Computed values

HSE06 run on Al1 Cu6 Ti1 [#25] finished: calculated band-gap energy = 0.00 eV
HSE12s run on Cd3 Mg3 Se2 Te4 [#156] finished: calculated band-gap energy = 1.83 eV